At the r2SCAN+rVV10 level, the (0001) surface of rhombohedral TlTmSe$_{2}$ [R$\bar{3}$m, rhombohedral] (top layer a half-occupied layer of Tl, then Se) shows an outer atoms move out from slab middle (Tl) of -0.39 Å.
According to r2SCAN+rVV10, the (11-20) surface of CdIn4As4Se [R3m] (ending in CdIn4As4Se over CdIn4As4Se) has an outer atoms move out from slab middle (In) of -0.48 Å, an outer atoms move out from slab middle (Cd) of -0.48 Å, an outer atoms move out from slab middle (Se) of 0.15 Å and an outer atoms move out from slab middle (As) of 0.28 Å.
According to r2SCAN+rVV10, the (01-18) surface of Sn3Se4 [R-3m] (ending in Sn over Se) has an outer atoms move out from slab middle (Sn) of -0.24 Å.
At the r2SCAN+rVV10 level, the (001) surface of C12H16AgClN4O6 [P-421c] (ending in 2 H over 2 H (out of H2O2), 2 C (out of C2N2), 2 H, C2O (out of C4O), half a plane of H, 2 C (out of C4O), 2 N (out of C2N2), 2 O (out of H2O2) and AgCl) shows an outer atoms move out from slab middle (H) of -0.27 Å.
At the r2SCAN level, the (010) surface of BaTiO3 [C2221] (ending in 2 O over Ba2Ti2O2) shows an outer atoms move out from slab middle (O) of -0.16 Å.
At the r2SCAN level, the (010) surface of orthorhombic ScNbCo$_{2}$Bi$_{2}$ [Pmn2$_{1}$, orthorhombic] (top layer ScBi, then Co) shows an outer atoms move out from slab middle (Sc) of -0.15 Å and an outer atoms move out from slab middle (Bi) of 0.22 Å.
According to r2SCAN+rVV10, the (011) surface of triclinic Y$_{6}$RuI$_{10}$ [P$\bar{1}$, triclinic] (top layer I, then I, I, Y, Y and Y) has an outer atoms move out from slab middle (I) of 0.03 Å.
At the r2SCAN level, the (210) surface of orthorhombic NbRhP [Pnma, orthorhombic] (top layer P, then Nb) shows an outer atoms move out from slab middle (P) of -0.03 Å.
At the r2SCAN level, the (10-11) surface of YFeCo3B [P6/mmm] (ending in half a plane of Y over Fe) shows an outer atoms move out from slab middle (Y) of -0.05 Å.
At the r2SCAN level, the (11$\bar{1}$) surface of VO$_{2}$(M1) [P2$_{1}$/c, monoclinic] (top layer O, then V$_{2}$O$_{2}$) shows an outer atoms move out from slab middle (O) of 0.12 Å.
At the r2SCAN level, the (11$\bar{1}$) surface of monoclinic Sr$_{5}$Ge$_{2}$N$_{6}$ [C2/c, monoclinic] (top layer Sr, then N) shows an outer atoms move out from slab middle (Sr) of 0.03 Å.
According to r2SCAN+U, the (103) surface of tetragonal Ba$_{3}$Fe$_{2}$O$_{6}$ [I4/mmm, tetragonal] (top layer Ba, then O) has an outer atoms move out from slab middle (Ba) of -0.28 Å.
At the r2SCAN+rVV10 level, the (111) surface of SnO [Cmce] (ending in SnO over O) shows an outer atoms move out from slab middle (O) of -0.17 Å and an outer atoms move out from slab middle (Sn) of -0.06 Å.
At the r2SCAN level, the (011) surface of monoclinic Ag$_{2}$MgF$_{8}$ [P2$_{1}$/c, monoclinic] (top layer F, then F (out of AgF), Ag (out of AgF), F and F) shows an outer atoms move out from slab middle (F) of -0.17 Å.
According to r2SCAN, the (101) surface of tetragonal CrFe$_{2}$Rh [I4/mmm, tetragonal] (top layer a half-occupied layer of Cr, then Fe) has an outer atoms move out from slab middle (Cr) of -0.04 Å.
According to r2SCAN, the (210) surface of cubic perovskite LaTiO$_{3}$ (top layer a half-occupied layer of TiO$_{2}$, then LaO) has an outer atoms move out from slab middle (Ti) of -0.18 Å.
According to r2SCAN, the (111) surface of tetragonal ScFeC$_{2}$ [P4/nmm, tetragonal] (top layer C, then ScC) has an outer atoms move out from slab middle (C) of -0.23 Å.
According to r2SCAN, the (11$\bar{2}$0) surface of rhombohedral SrMo$_{6}$S$_{8}$ [R$\bar{3}$, rhombohedral] (top layer S, then S) has an outer atoms move out from slab middle (S) of 0.05 Å.
At the r2SCAN level, the (111) surface of Ti6AuGa [Pm-3] (ending in half a plane of Au over 3 Ti) shows an outer atoms move out from slab middle (Au) of -0.20 Å.
At the r2SCAN level, the (001) surface of orthorhombic Tb$_{2}$Ni$_{2}$In [Cmmm, orthorhombic] (top layer a half-occupied layer of Tb, then Ni$_{2}$In) shows an outer atoms move out from slab middle (Tb) of -0.22 Å.
According to r2SCAN+rVV10, the (010) surface of orthorhombic SiNF [Pmn2$_{1}$, orthorhombic] (top layer F, then Si) has an outer atoms move out from slab middle (F) of 0.02 Å.
According to r2SCAN, the (221) surface of triclinic CuWO$_{4}$ [P$\bar{1}$, triclinic] (top layer a half-occupied layer of O, then a half-occupied layer of O and CuO) has an outer atoms move out from slab middle (O) of -0.63 Å.
At the r2SCAN level, the (112) surface of Fe3B4 [Immm] (ending in B over FeB) shows an outer atoms move out from slab middle (B) of -0.02 Å.
According to r2SCAN, the (10$\bar{1}$1) surface of rhombohedral Ru$_{2}$Pt$_{3}$ [R$\bar{3}$m, rhombohedral] (top layer Pt, then Ru, Pt and Ru) has an outer atoms move out from slab middle (Pt) of -0.21 Å.
At the r2SCAN level, the (100) surface of orthorhombic Y$_{11}$Ni$_{4}$In$_{9}$ [Cmmm, orthorhombic] (top layer 2 In (out of Ni$_{2}$In$_{2}$), then a half-occupied layer of Y, Y, 2 Ni (out of Ni$_{2}$In$_{2}$) and 2 In) shows an outer atoms move out from slab middle (In) of -0.19 Å.
According to r2SCAN+rVV10, the (010) surface of monoclinic BaCaSiS$_{4}$ [P2$_{1}$/m, monoclinic] (top layer a half-occupied layer of S, then BaCaSiS$_{2}$) has an outer atoms move out from slab middle (S) of -0.15 Å.
At the r2SCAN+rVV10 level, the (10$\bar{1}$) surface of monoclinic Sn$_{5}$Te$_{6}$ [C2/m, monoclinic] (top layer Sn$_{5}$Te$_{6}$, then Sn$_{5}$Te$_{6}$) shows an outer atoms move out from slab middle (Sn) of -0.17 Å.
According to r2SCAN, the (101) surface of orthorhombic CeZn$_{3}$ [Pnma, orthorhombic] (top layer Zn, then Ce) has an outer atoms move out from slab middle (Zn) of -0.12 Å.
According to r2SCAN, the (100) surface of A15 Nb$_{3}$Pt [Pm$\bar{3}$n, cubic] (top layer a half-occupied layer of Nb, then Nb$_{2}$Pt) has an outer atoms move out from slab middle (Nb) of -0.20 Å.
According to r2SCAN, the (103) surface of tetragonal BaMg$_{2}$Si$_{2}$ [I4/mmm, tetragonal] (top layer Mg, then Si) has an outer atoms move out from slab middle (Mg) of -0.17 Å.
At the r2SCAN+rVV10 level, the (10$\bar{1}$) surface of monoclinic MoO$_{2}$(NO$_{3}$)$_{2}$ [P2$_{1}$/c, monoclinic] (top layer a half-occupied layer of O, then N, 2 O, O, Mo, O, a half-occupied layer of O and 2 O) shows an outer atoms move out from slab middle (O) of -0.05 Å.
According to r2SCAN, the (10$\bar{1}$1) surface of rhombohedral Ti$_{3}$Al$_{4}$C$_{6}$ [R$\bar{3}$m, rhombohedral] (top layer C, then Ti and Al) has an outer atoms move out from slab middle (C) of -0.56 Å.